Simulation summary

Formula	Case	Theory	Shortest Cr-Br distance (center to ligand) [Å]	Longest Cr-Br distance (center to ligand) [Å]	Smallest Br-Cr-Br angle [degrees]	Largest Br-Cr-Br angle [degrees]
gaseous CrBr3⁻	quintet, anion of: chromium tribromide	ωB97X-D3(BJ)	2.407	2.431	111	138